First-principles data

Within PBEsol, the Y_i^× defect in hexagonal YCuSi (yttrium copper silicide) (space group P6_3/mmc) (relative to the pure elements, supercell of 24 atoms) is found to have a ΔE_f of 3.12 eV.

The V_Na^× defect (site 3 of 3) in trigonal Na2SO3 (space group P-3) (relative to the pure elements, supercell of 36 atoms) was studied in HSE06 (remark: doubtful: it includes the strain energy of another functional's geometry), where its ΔE_f equals 3.72 eV.

The N_i^× defect in trigonal Mn6CN2 (space group P-31m) (relative to the pure elements, supercell of 27 atoms) was studied in r2SCAN, where its ΔE_f equals 0.48 eV.

The B_i^× defect in tetragonal CaFeB (calcium iron boride) (space group P4/nmm) (relative to the pure elements, supercell of 24 atoms) was studied in r2SCAN, where its ΔE_f equals 0.98 eV.

The Zr_Al^× defect (site 1 of 8) in tetragonal intermetallic Zr3NbAl12 (space group P4mm) (relative to the pure elements, supercell of 64 atoms) was studied in PBEsol, where its ΔE_f equals 0.74 eV.

A neutral H vacancy in Ti3SnH (space group Pm-3m) (35-atom cell, from the pure elements) was studied in optB88-vdW (remark: doubtful: it includes the strain energy of another functional's geometry), where its ΔE_f equals 1.06 eV.

The V_Sc^× defect (site 1 of 3) in orthorhombic Y2Sc3InN6 (yttrium scandium indium nitride) (space group Pmm2) (relative to the pure elements, supercell of 24 atoms) was studied in SevenNet-l3i5 (machine-learned potential), where its ΔE_f equals 8.46 eV.

Within rev-vdW-DF2, the H_i^× defect in tetragonal Ti2WGe2 (titanium tungsten germanide) (space group P4/mbm) (relative to the pure elements, supercell of 30 atoms) (remark: doubtful: it includes the strain energy of another functional's geometry) is found to have a ΔE_f of -0.39 eV.

The V_Sn^× defect in tetragonal Al2SnTe (aluminum tin telluride) (space group I-42d) (relative to the pure elements, supercell of 32 atoms) was studied in PBEsol+D3(BJ) (remark: doubtful: it includes the strain energy of another functional's geometry), where its ΔE_f equals 2.66 eV.

The Nb_Ir^× defect (next to 11 Ir and 1 Nb) in tetragonal intermetallic NbIr8 (space group I4/mmm) (niobium-rich, 27 atoms/cell) was studied in r2SCAN, where its ΔE_f equals -1.51 eV.

Within r2SCAN, the Ba_i^× defect in trigonal BaMnWO6 (barium manganese tungsten oxide) (space group P312) (relative to the pure elements, supercell of 27 atoms) is found to have a ΔE_f of -2.03 eV.

Within r2SCAN, the H_i^× defect in cubic intermetallic MnPd7 (space group Fm-3m) (palladium-rich, 32 atoms/cell) (remark: not the ground state) is found to have a ΔE_f of 0.02 eV.

Within r2SCAN+SOC, the C_i^× defect in tetragonal intermetallic SrScPt2In (space group I-4m2) (relative to the pure elements, supercell of 25 atoms) (remark: doubtful: it includes the strain energy of another functional's geometry) is found to have a ΔE_f of 1.63 eV.

The V_Co^× defect in tetragonal Ti2Co2Ni2GaAl (space group P-4m2) (relative to the pure elements, supercell of 32 atoms) was studied in PET-OMat-S (machine-learned potential), where its ΔE_f equals 0.96 eV.

Within PET-MAD-S 1.6 (machine-learned potential), a neutral Sn-on-Zn antisite (next to 2 Sn and 2 Zn) in Sr2Zn5Sn3 (space group P4mm) (30-atom cell, from the pure elements) is found to have a ΔE_f of 0.12 eV.

Within SG4, the V_Cu^× defect in tetragonal intermetallic Ag7Cu (space group P4/mmm) (copper-rich, 32 atoms/cell) (remark: doubtful: it includes the strain energy of another functional's geometry) is found to have a ΔE_f of 0.77 eV.

Within PBEsol, the O_i^× defect in monoclinic La4YLuO9 (lanthanum yttrium lutetium oxide) (space group Cm) (relative to the pure elements, supercell of 30 atoms) is found to have a ΔE_f of 0.83 eV.

The V_Te^× defect (site 6 of 8) in monoclinic ordered Sn0.5Ge0.5Te (space group Cm) (relative to the pure elements, supercell of 48 atoms) was studied in HSE06, where its ΔE_f equals 2.38 eV.

A neutral Pt interstitial in Sc6PtSn2 (space group P31m) (27-atom cell, from the pure elements) was studied in r2SCAN, where its ΔE_f equals -0.78 eV.

The Al_Nb^× defect (next to 1 Al, 8 Co and 5 Nb) in tetragonal intermetallic NbRuCoAl (space group P4mm) (relative to the pure elements, supercell of 48 atoms) was studied in r2SCAN (remark: not the ground state), where its ΔE_f equals -0.77 eV.

A neutral Sc vacancy in ScTaC2 (space group Pmmn) (32-atom cell, from the pure elements) was studied in PBEsol, where its ΔE_f equals 7.84 eV.

The V_O^× defect in monoclinic Ti5O (titanium oxide) (space group C2/c) (titanium-rich, 36 atoms/cell) was studied in HSE06 (remark: doubtful: it includes the strain energy of another functional's geometry), where its ΔE_f equals 0.11 eV.

Within rev-vdW-DF2, the Sb_S^× defect (site 1 of 2) in triclinic Sb6S2Se3Te4 (space group P1) (relative to the pure elements, supercell of 30 atoms) is found to have a ΔE_f of 1.35 eV.

The Co_Sc^× defect in cubic Sc2Co6B (scandium cobalt boride) (space group Fm-3m) (relative to the pure elements, supercell of 36 atoms) was studied in r2SCAN (remark: doubtful: the cells may be in different spin or electronic states, so their differences needn't come from the stated change), where its ΔE_f equals -1.21 eV.